Simulation summary

Q: What does rev-vdW-DF2//r2SCAN+rVV10 give for the ligand transfer F* + SiHCl(CH3)2 → Cl* + SiHF(CH3)2, which hands Cl to a top Si atom (originally bonded to 3 O and 1 F) on amorphous SiO₂ (4.1 F nm⁻²) (1.45 nm² supercell) (remark: r2SCAN+rVV10 missed its lab check on barriers; one patch of a glass that a learned potential made)?
A: The activation barrier relative to the adsorbed state is 1.72 eV, the energy of the transition state relative to the isolated reactants is 1.32 eV, the backward barrier from the adsorbed product state is 1.34 eV and the overall barrier height with desorption, max(E_j − E_i) for state j after state i is 1.72 eV.